DFT results

SiCl$_2$ adsorbed on the Mo(110) surface; detailed balance with unit sticking on r2SCAN+rVV10//rev-vdW-DF2 (remark: the same calculation in rev-vdW-DF2 missed its lab check on binding energies); log10 of the desorption rate constant in s⁻¹ (200 °C) -19.3; log10 of the desorption rate constant in s⁻¹ (300 °C) -13.1; log10 of the desorption rate constant in s⁻¹ (400 °C) -8.7
adsorbed C$_2$H$_4$ on Si-terminated tetragonal MoSi$_2$(112); detailed balance with unit sticking on optB88-vdW//rev-vdW-DF2 (remark: the same calculation in rev-vdW-DF2 missed its lab check on binding energies); log10 of the desorption rate constant in s⁻¹ (200 °C) 4.0; log10 of the desorption rate constant in s⁻¹ (300 °C) 6.3; log10 of the desorption rate constant in s⁻¹ (400 °C) 7.8